Simulation summary

We ran RPBE//rev-vdW-DF2 on the reaction Ru(EtCp)2(g) + 31/3 O3(g) → Ru(s) + 14 CO2(g) + 6 H2(g) + 3 H2O(g) (remark: this method missed its lab check, putting depositions too far uphill) and found that its electronic reaction energy is -76.21 eV, its reaction free energy with each gas at 1 bar (200 °C) is -84.11 eV, its reaction free energy with each gas at 1 bar (300 °C) is -85.63 eV and its reaction free energy with each gas at 1 bar (400 °C) is -87.14 eV.
We ran r²SCAN+rVV10//rev-vdW-DF2 on the reaction Co(tmeda)Cl2(g) + 2 Zn(C2H5)2(g) → Co(s) + 2 Zn(C2H5)Cl(g) + CH3N(CH3)CHCHN(CH3)CH3(g) + C2H4(g) + C2H6(g) + H2(g) (tmeda: tetramethylethylenediamine) (remark: this method missed its lab check, putting depositions too far uphill) and found that its electronic reaction energy is 0.73 eV, its reaction free energy with each gas at 1 bar (200 °C) is -1.62 eV, its reaction free energy with each gas at 1 bar (300 °C) is -2.03 eV and its reaction free energy with each gas at 1 bar (400 °C) is -2.45 eV.
When the reaction Ti(N(CH3)2)4(g) + SiH3N(CH3)2(g) → TiSi(s) + HN(CH3)2(g) + 4 CH3NCH2(g) + 3 H2(g) is calculated with RPBE//rev-vdW-DF2 (remark: this method missed its lab check, putting depositions too far uphill), the electronic reaction energy is 4.12 eV, the reaction free energy with each gas at 1 bar (200 °C) is -0.39 eV, the reaction free energy with each gas at 1 bar (300 °C) is -1.19 eV and the reaction free energy with each gas at 1 bar (400 °C) is -2.00 eV.
When the reaction 8/3 MoSi2(s) + Mo(C6H6)2(g) → 11/3 MoC(s) + 16/3 SiC(s) + 3 CH4(g) is calculated with rev-vdW-DF2 (remark: this method missed its lab check, putting depositions too far uphill), the electronic reaction energy is -5.93 eV, the reaction free energy with each gas at 1 bar (200 °C) is -7.23 eV, the reaction free energy with each gas at 1 bar (300 °C) is -7.42 eV and the reaction free energy with each gas at 1 bar (400 °C) is -7.61 eV.